DFT results

C on O's site with added H near the interface of amorphous Al2O3 on bixbyite In2O3(001), 0.4 Å into the amorphous Al2O3 from interface 1 by r²SCAN (remark: one site in one model; the passivant doesn't stay bonded at the defect; a nearby site is lower; a lower state of another sort isn't counted; includes a wider rearrangement of the stack; an unsure charge correction; its depth differs with its charge; the same calculation in HSE06 missed its lab check) => position of the +7/+5 defect level above the bixbyite In2O3 valence band maximum 0.60 eV